tetragonal intermetallic Mn₃Co in P4/mmm by PBEsol (remark: doubtful) → formation enthalpy 0.1 eV per atom
trigonal NbWSSe₃ in P3m1 by PBE+D3(BJ) → formation enthalpy -0.8 eV per atom
monoclinic gallium aluminum arsenide Ga₅AlAs₆ in Cm, -0.8% strain applied along the [001] axis by GFN1-xTB (tight binding) → volume 24 A^3/atom
rhombohedral intermetallic Er₂CuAl₃ in R3̄m, -1.6% strain applied along the [0001] axis by LDA → volume 18 A^3/atom
Mg2SnSiN4 in I-4, +0.75% biaxial strain in the (100) plane by PBE → cell parameter along the c axis 8.956 Å, calculated density 4.153 g cm⁻³, average nearest-neighbor distance 1.901 Å, shortest center-to-vertex distance in the Si coordination polyhedron 1.778 Å, maximum distance from Si to its first-shell neighbors 1.779 Å, lattice strain perpendicular to the (100) planes -0.763 %
trigonal WMoS₂Se₂ in P3m1, +1% isotropic strain within the (0001) plane by r2SCAN+rVV10 (remark: without LO-TO splitting) → maximum zone-center phonon frequency (no LO-TO splitting) 439 cm-1
Al6N5P in P3m1, +2% biaxial strain in the (0001) plane, other dimensions held by r2SCAN → electronic DOS in a window of about ±0.4 eV centered on the Fermi energy 0.029 states/eV per atom, strain energy per atom 11.67 meV atom⁻¹, ⟨σ∥⟩ (tension positive) 7.708 GPa
WMoSe4, sheet by PBE0@PBE → calculated band-gap energy 2.7 eV
cubic silver antimonide Ag₃Sb in Pm3̄m, at a pressure of 15 GPa by PW91 → electronic DOS in a window of about ±0.2 eV centered on the Fermi energy 0.267 states/eV per atom
trigonal ordered Mg₀.₅Zn₀.₅Se in P3m1, -0.5% strain applied along the [11̄00] axis by MACE-MPA-0 (machine-learned potential) → strain energy per atom 0.112 meV atom⁻¹, uniaxial stress (tension positive) -0.280 GPa
monoclinic ordered GeS₀.₅Te₀.₅ in Cm, +2% isotropic strain within the (001) plane by r2SCAN (remark: doubtful) → unit-cell edge length a 7.858 Å
ordered AlSe₀.₅S₀.₅, two-dimensional structure, in-plane εxx = εyy = +1.5% by PBEsol → calculated Eg (direct) 2.567 eV